Calculated properties

Formula, Symmetry, System, Functional, Result, observed
HfWC, #156, "neutral interstitial oxygen, 27-atom cell", r2SCAN meta-GGA, maximum host-atom displacement 2.119 Å, -
SrHf5, #10, -, r2SCAN meta-GGA, a 6.130 Å; b-axis length 3.179 Å; c lattice constant 7.807 Å; density ρ 10.76 g cm⁻³; average nearest-neighbor distance ⟨d_NN⟩ 3.055 Å; angle β between the conventional lattice vectors a and c 96.17 deg, -
zinc-blende AlAs, F-43m, "(110) surface, 10.1 Å film", PBE+D3(BJ), E_vac − E_VBM 5.29 eV, AlAs (F-43m): ionisation energy = 6 eV
barium monoferrite (BaFe2S4), -, "neutral iron self-interstitial, 28-atom cell", DFT (PBE), calculated HOMO-LUMO gap 0.117 eV, -